Computed values

a calculation of effective masses (r²SCAN on HSE06+D3's structure, without spin-orbit coupling) run on rhombohedral lutetium chloride (R-3, rhombohedral) finished: minimum eigenvalue of the hole effective-mass tensor = 0.74 mₑ, highest hole effective mass in any crystal direction = 3.80 mₑ, energy separation between the highest and second-highest valence bands at the VBM k-point = 0.26 eV, minimum energy separation to the next conduction band for states near the CBM = 0.06 eV, closest approach in energy of the top valence band to the next lower band around the VBM = 0.16 eV, mean m* of the heavier charge carrier (r²SCAN) = 1.84 mₑ
a calculation of effective masses (r²SCAN on HSE06+D3's structure, without spin-orbit coupling) run on CdGeSb2Br4 (P3m1) finished: minimum eigenvalue of the hole effective-mass tensor = 0.25 mₑ, energy separation between the highest and second-highest valence bands at the VBM k-point = 0.00 eV, minimum energy separation to the next conduction band for states near the CBM = 0.70 eV, closest approach in energy of the top valence band to the next lower band around the VBM = 0.00 eV
a calculation of effective masses (r²SCAN on HSE06's structure, without spin-orbit coupling) run on Na2CaSbH (P4/mmm) finished: minimum eigenvalue of the hole effective-mass tensor = 0.35 mₑ, highest hole effective mass in any crystal direction = 0.61 mₑ, energy separation between the highest and second-highest valence bands at the VBM k-point = 2.24 eV, minimum energy separation to the next conduction band for states near the CBM = 0.00 eV, closest approach in energy of the top valence band to the next lower band around the VBM = 0.00 eV
r²SCAN+D4 run on hexagonal WMo3Te6Se2 (P-6m2, hexagonal) finished: minimum eigenvalue of the hole effective-mass tensor = 0.81 mₑ, energy separation between the highest and second-highest valence bands at the VBM k-point = 0.08 eV, mean in-plane effective mass of electrons me* = 0.31 mₑ
a calculation of effective masses (r²SCAN on HSE06's structure, without spin-orbit coupling) run on double perovskite Sr2LuSbO6 (P21/c, monoclinic) finished: minimum eigenvalue of the hole effective-mass tensor = 1.69 mₑ, highest hole effective mass in any crystal direction = 3.68 mₑ, energy separation between the highest and second-highest valence bands at the VBM k-point = 0.05 eV, minimum energy separation to the next conduction band for states near the CBM = 0.42 eV, closest approach in energy of the top valence band to the next lower band around the VBM = 0.00 eV, magnitude of the exchange splitting of the conduction band edge = 0.00 eV
a calculation of effective masses (r²SCAN on HSE06's structure, without spin-orbit coupling) run on ZnGeSiO5 (C2/c) finished: minimum eigenvalue of the hole effective-mass tensor = 1.43 mₑ, highest hole effective mass in any crystal direction = 4.70 mₑ, energy separation between the highest and second-highest valence bands at the VBM k-point = 0.73 eV, minimum energy separation to the next conduction band for states near the CBM = 2.06 eV, closest approach in energy of the top valence band to the next lower band around the VBM = 0.25 eV
a calculation of effective masses (r²SCAN on HSE06's structure, without spin-orbit coupling) run on tetragonal LuAgS2 (I41md, tetragonal) finished: minimum eigenvalue of the hole effective-mass tensor = 0.45 mₑ, highest hole effective mass in any crystal direction = 3.29 mₑ, energy separation between the highest and second-highest valence bands at the VBM k-point = 0.00 eV, minimum energy separation to the next conduction band for states near the CBM = 0.42 eV, closest approach in energy of the top valence band to the next lower band around the VBM = 0.00 eV
a calculation of effective masses (r²SCAN on HSE06's structure, without spin-orbit coupling) run on rhombohedral BeSnO3 (R-3c, rhombohedral) finished: minimum eigenvalue of the hole effective-mass tensor = 2.72 mₑ, highest hole effective mass in any crystal direction = 7.11 mₑ, energy separation between the highest and second-highest valence bands at the VBM k-point = 0.18 eV, minimum energy separation to the next conduction band for states near the CBM = 4.77 eV, closest approach in energy of the top valence band to the next lower band around the VBM = 0.00 eV
a calculation of effective masses (r²SCAN on HSE06's structure, without spin-orbit coupling) run on alpha-lithium oxide finished: minimum eigenvalue of the hole effective-mass tensor = 2.17 mₑ, highest hole effective mass in any crystal direction = 2.17 mₑ, energy separation between the highest and second-highest valence bands at the VBM k-point = 0.00 eV, minimum energy separation to the next conduction band for states near the CBM = 5.00 eV, closest approach in energy of the top valence band to the next lower band around the VBM = 0.00 eV
a calculation of effective masses (r²SCAN on HSE06's structure, without spin-orbit coupling) run on PbSb2O6 (P-31m) finished: minimum eigenvalue of the hole effective-mass tensor = 0.51 mₑ, highest hole effective mass in any crystal direction = 0.94 mₑ, energy separation between the highest and second-highest valence bands at the VBM k-point = 1.46 eV, minimum vertical separation between the two lowest conduction bands near the CBM (r2SCAN) = 2.68 eV, closest approach in energy of the top valence band to the next lower band around the VBM = 1.28 eV
a calculation of effective masses (r²SCAN on HSE06's structure, without spin-orbit coupling) run on Cu2ZnSnSe3S (P1) finished: minimum eigenvalue of the hole effective-mass tensor = 0.44 mₑ, highest hole effective mass in any crystal direction = 1.30 mₑ, energy separation between the highest and second-highest valence bands at the VBM k-point = 0.07 eV, minimum energy separation to the next conduction band for states near the CBM = 1.69 eV, closest approach in energy of the top valence band to the next lower band around the VBM = 0.01 eV, mean m* of the heavier charge carrier (r²SCAN) = 0.71 mₑ
a calculation of effective masses (r²SCAN on HSE06's structure, without spin-orbit coupling) run on rhombohedral sodium lutetium sulfide (R-3m, rhombohedral) finished: minimum eigenvalue of the hole effective-mass tensor = 0.60 mₑ, highest hole effective mass in any crystal direction = 4.83 mₑ, energy separation between the highest and second-highest valence bands at the VBM k-point = 0.00 eV, minimum energy separation to the next conduction band for states near the CBM = 2.69 eV, closest approach in energy of the top valence band to the next lower band around the VBM = 0.00 eV, mean m* of the heavier charge carrier (r²SCAN) = 0.85 mₑ
a calculation of effective masses (r²SCAN on HSE06+D3's structure, without spin-orbit coupling) run on CuSi2P3 (Cc) finished: minimum eigenvalue of the hole effective-mass tensor = 0.28 mₑ, highest hole effective mass in any crystal direction = 6.29 mₑ, energy separation between the highest and second-highest valence bands at the VBM k-point = 0.91 eV, minimum energy separation to the next conduction band for states near the CBM = 0.72 eV, closest approach in energy of the top valence band to the next lower band around the VBM = 0.23 eV, mean m* of the heavier charge carrier (r²SCAN) = 0.59 mₑ
a calculation of effective masses (r²SCAN on HSE06's structure, without spin-orbit coupling) run on PbTiO3 (Amm2) finished: minimum eigenvalue of the hole effective-mass tensor = 0.31 mₑ, highest hole effective mass in any crystal direction = 0.89 mₑ, energy separation between the highest and second-highest valence bands at the VBM k-point = 1.79 eV, minimum energy separation to the next conduction band for states near the CBM = 0.33 eV, closest approach in energy of the top valence band to the next lower band around the VBM = 1.67 eV
a calculation of effective masses (r²SCAN on HSE06+D3's structure, without spin-orbit coupling) run on monoclinic scandium(III) selenide (C2/m, monoclinic) finished: minimum eigenvalue of the hole effective-mass tensor = 0.35 mₑ, highest hole effective mass in any crystal direction = 0.56 mₑ, energy separation between the highest and second-highest valence bands at the VBM k-point = 0.03 eV, minimum energy separation to the next conduction band for states near the CBM = 0.66 eV, closest approach in energy of the top valence band to the next lower band around the VBM = 0.00 eV, mean m* of the heavier charge carrier (r²SCAN) = 0.46 mₑ
r²SCAN+D4 run on tetragonal tungsten trioxide (I4mm, tetragonal) finished: minimum eigenvalue of the hole effective-mass tensor = 1.05 mₑ, energy separation between the highest and second-highest valence bands at the VBM k-point = 1.47 eV, mean in-plane effective mass of electrons me* = 0.22 mₑ
a calculation of effective masses (r²SCAN on HSE06's structure, without spin-orbit coupling) run on double perovskite barium indium tantalate finished: minimum eigenvalue of the hole effective-mass tensor = 2.13 mₑ, highest hole effective mass in any crystal direction = 2.13 mₑ, energy separation between the highest and second-highest valence bands at the VBM k-point = 0.00 eV, minimum energy separation to the next conduction band for states near the CBM = 0.00 eV, closest approach in energy of the top valence band to the next lower band around the VBM = 0.00 eV
a calculation of effective masses (r²SCAN on HSE06's structure, without spin-orbit coupling) run on Li2ZrTeO6 (R3) finished: minimum eigenvalue of the hole effective-mass tensor = 2.74 mₑ, highest hole effective mass in any crystal direction = 4.26 mₑ, energy separation between the highest and second-highest valence bands at the VBM k-point = 0.20 eV, minimum vertical separation between the two lowest conduction bands near the CBM (r2SCAN) = 2.04 eV, closest approach in energy of the top valence band to the next lower band around the VBM = 0.00 eV
a calculation of effective masses (r²SCAN on HSE06+D3's structure, without spin-orbit coupling) run on double perovskite Cs2AgAsCl6 (Fm-3m, cubic) finished: minimum eigenvalue of the hole effective-mass tensor = 0.43 mₑ, highest hole effective mass in any crystal direction = 0.43 mₑ, energy separation between the highest and second-highest valence bands at the VBM k-point = 1.13 eV, minimum energy separation to the next conduction band for states near the CBM = 2.12 eV, closest approach in energy of the top valence band to the next lower band around the VBM = 1.03 eV
a calculation of effective masses (r²SCAN on HSE06's structure, without spin-orbit coupling) run on trigonal barium antimonate (P-31m, trigonal) finished: minimum eigenvalue of the hole effective-mass tensor = 3.19 mₑ, highest hole effective mass in any crystal direction = 5.47 mₑ, energy separation between the highest and second-highest valence bands at the VBM k-point = 0.39 eV, minimum energy separation to the next conduction band for states near the CBM = 2.79 eV, closest approach in energy of the top valence band to the next lower band around the VBM = 0.00 eV
a calculation of effective masses (r²SCAN on HSE06's structure, without spin-orbit coupling) run on WTeO6 (P21/c) finished: minimum eigenvalue of the hole effective-mass tensor = 2.27 mₑ, highest hole effective mass in any crystal direction = 3.06 mₑ, energy separation between the highest and second-highest valence bands at the VBM k-point = 0.01 eV, minimum energy separation to the next conduction band for states near the CBM = 0.00 eV, closest approach in energy of the top valence band to the next lower band around the VBM = 0.00 eV
a calculation of effective masses (r²SCAN on HSE06's structure, without spin-orbit coupling) run on TlCdF3 (Pm-3m) finished: minimum eigenvalue of the hole effective-mass tensor = 1.11 mₑ, highest hole effective mass in any crystal direction = 1.11 mₑ, energy separation between the highest and second-highest valence bands at the VBM k-point = 0.00 eV, minimum energy separation to the next conduction band for states near the CBM = 3.14 eV, closest approach in energy of the top valence band to the next lower band around the VBM = 0.00 eV, mean m* of the heavier charge carrier (r²SCAN) = 1.11 mₑ
a calculation of effective masses (r²SCAN on HSE06+D3's structure, without spin-orbit coupling) run on rhombohedral Cd2SBr2 (R-3m, rhombohedral) finished: minimum eigenvalue of the hole effective-mass tensor = 1.10 mₑ, highest hole effective mass in any crystal direction = 12.77 mₑ, energy separation between the highest and second-highest valence bands at the VBM k-point = 0.00 eV, minimum energy separation to the next conduction band for states near the CBM = 2.64 eV, closest approach in energy of the top valence band to the next lower band around the VBM = 0.00 eV
a calculation of effective masses (r²SCAN on HSE06's structure, without spin-orbit coupling) run on tetragonal thorium oxyselenide (P4/nmm, tetragonal) finished: minimum eigenvalue of the hole effective-mass tensor = 0.40 mₑ, highest hole effective mass in any crystal direction = 0.86 mₑ, energy separation between the highest and second-highest valence bands at the VBM k-point = 0.00 eV, minimum energy separation to the next conduction band for states near the CBM = 0.96 eV, closest approach in energy of the top valence band to the next lower band around the VBM = 0.00 eV, mean m* of the heavier charge carrier (r²SCAN) = 0.50 mₑ